Computed values

When tetragonal V4MoAl (P4/mmm) (at a pressure of 2 GPa) is calculated with GGA-PBEsol, the volume per atom is 13 Å3/atom.
When SnSiO4 (Pnc2) is calculated with r²SCAN, the volume per atom is 10 Å3/atom.